crystal  symmetry  system  theory  remark  result  experimental value
Heusler Co2FeGe  Fm-3m  -  the RPA on formation and cohesion (on r2SCAN's orbitals)  -  cohesive energy by the RPA 4.28 eV per atom  -
Au3RhZr2  P4mm  -  DFT (r2SCAN)  -  volume 18.1 Å³ per atom  -
Ni2Si  Pnma  -  DFT (r2SCAN)  -  calculated band gap 0.00 eV  band gap = 0 eV (metallic, no gap)
Co3FeNi3  P63/m  -  DFT (r2SCAN)  -  net magnetic moment 1.45 μB per atom  -
Co2Fe5  R-3m  -  DFT (r2SCAN)  -  formation energy -0.15 eV per atom  -
NiSeO4 (nickel(II) selenate)  Cmcm  -  r2SCAN+DMFT at 600 K  -  magnetic ions' share of the states at the poorer edge of the gap by DMFT, taken as 0 if there is no gap or a wide band sets it 0.00 %  -
Cu2GaGeLa(103)  P4/nmm  -  DFT (r2SCAN)  -  surface energy 1.23 J/m²  -
BeS5Zn4  I-4  -  r2SCAN+rVV10  -  formation energy -1.02 eV per atom  -
Na2Se  P63/mmc  (10-10) surface  DFT (r2SCAN)  perhaps lowered by a distortion  surface energy 0.31 J/m²  -
Mn3Ir  P63/mmc  (0001) surface  DFT (r2SCAN)  -  surface energy 1.76 J/m²  -
W3Mn20C6  R-3m  -  DFT (r2SCAN)  -  shear modulus 100 GPa; Young's modulus 244 GPa  -
BaGdSb  P4/nmm  -  DFT (r2SCAN)  -  density 6.32 g/cm³; energy above competing phases -3 meV/atom; cohesive energy 3.94 eV/atom; states at Fermi level 0.43 per eV per atom  -
As2MgNi4(211)  P42/mnm  ISPIN = 1  DFT (r2SCAN)  -  work function 4.58 eV  -
As2Mn2Sr  I4/mmm  -  DFT (r2SCAN)  -  net magnetic moment 0.00 μB per atom  -
Ba3FeO7Sb  Cmcm  -  hybrid DFT (HSE06)  -  calculated band gap 3.61 eV  -
Ti3Tl  I4/mmm  -  DFT (r2SCAN)  -  shear modulus 60 GPa; Young's modulus 151 GPa  -